DFT results

Formula; Symmetry; Case; Functional; Remark; Specific surface energy [J/m2]
AlS2Sn (11-20); R-3m, #166; 3.5 Å film; DFT (r2SCAN); -; 0.27
BaSbAs; P21/m; (010) surface, 10.7 Å film; DFT (r2SCAN); -; 0.52
pyrite-type MgTe2 (1 1 0); -; 12.4 Å film; PET-OMat-S (machine-learned potential); -; 0.39
BaCoLa2 (11-20); R3m, #160; 4.1 Å film; vdW-DF-cx; doubtful: it includes the strain energy of another functional's geometry; 0.83
GaNbZn (1 0 0); P4/nmm, #129; 7.3 Å film; hybrid DFT (HSE06); doubtful: it includes the strain energy of another functional's geometry; 2.01
Ag8Cu (0001); P-31m, #162; 13.9 Å film; DFT (LDA); doubtful: it includes the strain energy of another functional's geometry; 1.16
CoNi3Pd4 (11-20); P3m1, #156; 5.3 Å film; DFT (r2SCAN); -; 1.82
UB12; Fm-3m; (001) surface, 3.7 Å film; DFT (r2SCAN); -; 3.93